When Be on B's site next to a vacancy of N in h-BN (space group P63/mmc) (at the measured lattice, charge +1, spin 1/2, about Cs symmetry, nucleus: B with 3 N at 1.40 to 1.48 Å, 2.57 Å from the atom with the most spin, mean of 2 alike) is calculated with DD-PBE0 on HSE06 geometries (remark: this charge is never the stable one), the isotropic ¹¹B hyperfine coupling a is 7.32 MHz, the axial ¹¹B hyperfine coupling b (A∥ = a + 2b) is 1.00 MHz, the quadrupole coupling eQVzz/h of ¹¹B is 3.64 MHz and the net spin on the atom (in its Voronoi cell) is 0.003 electrons.